r2SCAN run on tetragonal intermetallic HfTaTc (I4mm) finished: energy of formation = -0.39 eV per atom